At the HSE06 level, an O vacancy near the interface of SiO2 on 4H-SiC(11-20) (3.9 Å into the amorphous SiO2 from interface 1, at a site bonded to 2 Si) (remark: one site in one model; a metastable level; not converged with the cell's size; this method missed its lab check) shows a transition level above valence band of 4H-SiC (+2/+1) of 0.64 eV, a transition level below conduction band of 4H-SiC (+2/+1) of 2.49 eV, a transition level above valence band of amorphous SiO2 (+2/+1) of 2.97 eV and a transition level below conduction band of amorphous SiO2 (+2/+1) of 4.51 eV.